Computed values

At the BEEF-vdW on rev-vdW-DF2 geometries level, an ordered monolayer of the phosphonic acid C6H2F5O3P (R-PO(OH)2 → RPO3H* + ½ H2, R = pentafluorophenyl) on clean aluminum (111) surface (coverage 4.15 molecules nm⁻², 2 per surface cell) (remark: not checked against measurements) shows a work function of the surface without the monolayer of 4.27 eV.
According to optB88-vdW on rev-vdW-DF2 geometries, an ordered monolayer of the carboxylic acid C12H22O2 (R-COOH → RCOO* + ½ H2, R = undec-10-enyl) on clean copper (100) surface (coverage 5.26 molecules nm⁻², 2 per surface cell) (remark: not checked against measurements; noisy by about 0.05 eV) has a work function of the surface without the monolayer of 4.83 eV.
At the rev-vdW-DF2 level, an ordered monolayer of the carboxylic acid C12H25NO2 (R-COOH → RCOO* + ½ H2, R = 11-aminoundecyl) on clean tungsten (110) surface (coverage 3.54 molecules nm⁻², 1 per surface cell) (remark: not checked against measurements) shows a work function of the surface without the monolayer of 5.07 eV.
According to BEEF-vdW on rev-vdW-DF2 geometries, an ordered monolayer of the alkyne C20H38 (R-C≡CH → RCC* + ½ H2, R = octadecyl) on clean iridium (111) surface (coverage 5.24 molecules nm⁻², 1 per surface cell) (remark: not checked against measurements) has a work function of the surface without the monolayer of 5.72 eV.
According to optB88-vdW on rev-vdW-DF2 geometries, an ordered monolayer of the carboxylic acid C13H10O2 (R-COOH → RCOO* + ½ H2, R = biphenyl-4-yl) on bare Ta(110) (4.35 molecules per nm², 2 per cell) (remark: not checked against measurements; noisy by about 0.05 eV) has a work function of the surface without the monolayer of 4.99 eV.